{"formula": "LaRh3", "sg": "R-3m", "xc": "DFT (r2SCAN)", "unscreened plasma energy of free electrons [eV]": 3.64, "least unscreened plasma energy over polarisations [eV]": 3.15, "lowest plasmon [eV]": 10.43, "plasmonic quality −ε1/ε2 at 633 nm": 0.34, "sunlight absorbed by an opaque piece [%]": 35, "daylight through a 10 nm film [%]": 18}
{"formula": "W3P (tungsten phosphide)", "sg": "I-42m", "xc": "DFT (r2SCAN)", "unscreened plasma energy of free electrons [eV]": 2.84, "least unscreened plasma energy over polarisations [eV]": 2.62, "plasmonic quality −ε1/ε2 at 633 nm": 0.09, "sunlight absorbed by an opaque piece [%]": 37, "daylight through a 10 nm film [%]": 16, "width of hyperbolic range [eV]": 0.00}
{"formula": "body-centered cubic palladium", "xc": "DFT (r2SCAN)", "unscreened plasma energy of free electrons [eV]": 8.28, "lowest plasmon [eV]": 7.68, "plasmonic quality −ε1/ε2 at 633 nm": 1.2, "sunlight absorbed by an opaque piece [%]": 23, "daylight through a 10 nm film [%]": 28, "mean interband ε2 from 800 to 2500 nm": 27, "experiment": "Pd (Fm-3m): plasma energy 6.5 eV (crystalline, Drude range up to 0.16 eV, damping 0.16 eV, optical)"}
{"formula": "Sc8Si3Te4Se", "sg": "R-3m", "xc": "DFT (r2SCAN)", "unscreened plasma energy of free electrons [eV]": 3.10, "least unscreened plasma energy over polarisations [eV]": 2.59, "lowest plasmon [eV]": 16.54, "sunlight absorbed by an opaque piece [%]": 59, "daylight through a 10 nm film [%]": 39, "width of hyperbolic range [eV]": 0.00}
{"formula": "Y2CuS4 (yttrium copper sulfide)", "sg": "P2_1/m", "xc": "DFT (r2SCAN)", "unscreened plasma energy of free electrons [eV]": 3.24, "least unscreened plasma energy over polarisations [eV]": 0.10, "lowest plasmon [eV]": 18.10, "interband onset [eV]": 1.30, "sunlight absorbed by an opaque piece [%]": 65, "daylight through a 10 nm film [%]": 71}
{"formula": "Ru2AlGe (ruthenium aluminum germanide)", "sg": "Fm-3m", "xc": "DFT (r2SCAN)", "unscreened plasma energy of free electrons [eV]": 6.60, "lowest plasmon [eV]": 1.65, "width of clear window above plasmon [eV]": 0.00, "sunlight absorbed by an opaque piece [%]": 43, "daylight through a 10 nm film [%]": 40, "mean interband ε2 from 800 to 2500 nm": 3.3}
{"formula": "Mg-In-Ga compound Mg9InGa2", "sg": "P4/mmm", "xc": "DFT (r2SCAN)", "unscreened plasma energy of free electrons [eV]": 7.53, "least unscreened plasma energy over polarisations [eV]": 7.44, "lowest plasmon [eV]": 11.93, "plasmonic quality −ε1/ε2 at 633 nm": 1.6, "sunlight absorbed by an opaque piece [%]": 18, "daylight through a 10 nm film [%]": 18}
{"formula": "Y-Zn-In compound YZn9In2", "sg": "R-3m", "xc": "DFT (r2SCAN)", "unscreened plasma energy of free electrons [eV]": 5.29, "least unscreened plasma energy over polarisations [eV]": 4.45, "lowest plasmon [eV]": 12.24, "plasmonic quality −ε1/ε2 at 633 nm": 0.58, "sunlight absorbed by an opaque piece [%]": 23, "daylight through a 10 nm film [%]": 10}
{"formula": "Sc2Ru2Si2C", "sg": "C2/m", "xc": "DFT (r2SCAN)", "unscreened plasma energy of free electrons [eV]": 3.06, "least unscreened plasma energy over polarisations [eV]": 2.66, "lowest plasmon [eV]": 18.92, "sunlight absorbed by an opaque piece [%]": 49, "daylight through a 10 nm film [%]": 26, "width of hyperbolic range [eV]": 0.00}
{"formula": "FeNi4Cu3", "sg": "I4/mmm", "xc": "DFT (r2SCAN)", "unscreened plasma energy of free electrons [eV]": 5.62, "least unscreened plasma energy over polarisations [eV]": 5.54, "plasmonic quality −ε1/ε2 at 633 nm": 0.52, "sunlight absorbed by an opaque piece [%]": 31, "daylight through a 10 nm film [%]": 22, "width of hyperbolic range [eV]": 0.00}
{"formula": "Zr6RuIr5", "sg": "P2/m", "xc": "DFT (r2SCAN)", "unscreened plasma energy of free electrons [eV]": 4.30, "least unscreened plasma energy over polarisations [eV]": 3.52, "lowest plasmon [eV]": 14.11, "plasmonic quality −ε1/ε2 at 633 nm": 0.06, "sunlight absorbed by an opaque piece [%]": 42, "daylight through a 10 nm film [%]": 22}
{"formula": "La-Pd-Bi compound LaPd3Bi3", "sg": "P6_3/m", "xc": "r2SCAN+rVV10", "unscreened plasma energy of free electrons [eV]": 2.77, "least unscreened plasma energy over polarisations [eV]": 2.50, "lowest plasmon [eV]": 11.87, "plasmonic quality −ε1/ε2 at 633 nm": 0.06, "sunlight absorbed by an opaque piece [%]": 45, "daylight through a 10 nm film [%]": 29}
{"formula": "Sr2Pd4CuSi3 (strontium palladium copper silicide)", "sg": "P-4m2", "xc": "DFT (r2SCAN)", "unscreened plasma energy of free electrons [eV]": 4.82, "least unscreened plasma energy over polarisations [eV]": 3.53, "lowest plasmon [eV]": 13.45, "plasmonic quality −ε1/ε2 at 633 nm": 0.84, "sunlight absorbed by an opaque piece [%]": 34, "daylight through a 10 nm film [%]": 43}
{"formula": "In-Ga-Sn compound In3Ga2Sn2", "sg": "C2/m", "xc": "DFT (r2SCAN)", "unscreened plasma energy of free electrons [eV]": 7.25, "least unscreened plasma energy over polarisations [eV]": 6.57, "lowest plasmon [eV]": 12.25, "plasmonic quality −ε1/ε2 at 633 nm": 1.3, "sunlight absorbed by an opaque piece [%]": 17, "daylight through a 10 nm film [%]": 11}
{"formula": "La2Rh2Zn", "sg": "P4/mbm", "xc": "DFT (r2SCAN)", "unscreened plasma energy of free electrons [eV]": 2.90, "least unscreened plasma energy over polarisations [eV]": 2.49, "lowest plasmon [eV]": 11.56, "sunlight absorbed by an opaque piece [%]": 41, "daylight through a 10 nm film [%]": 19, "width of hyperbolic range [eV]": 0.00}
{"formula": "Nb-W-Mn compound Nb5W4Mn", "sg": "P4/mmm", "xc": "DFT (r2SCAN)", "unscreened plasma energy of free electrons [eV]": 6.14, "least unscreened plasma energy over polarisations [eV]": 5.05, "lowest plasmon [eV]": 22.90, "plasmonic quality −ε1/ε2 at 633 nm": 0.19, "sunlight absorbed by an opaque piece [%]": 34, "daylight through a 10 nm film [%]": 20}